Simulation summary

Q: What does r2SCAN+rVV10 give for the band of the antisymmetric C-H stretch of CH3 bonded to N (the lower in wavenumber of 2 such; 2 modes per cell) at the reacting site after the step SiMe3(NMe2) → SiMe3* + NMe2* on bare α-quartz SiO2(0001), closed by siloxane bridges (1.4 nm² cell) (remark: the product may have lower forms)?
A: The mean length of the bonds involved in the stretch is 1.097 Å and the Cartesian IFC between the bonded atoms in the bond direction is 28.5 eV/Å².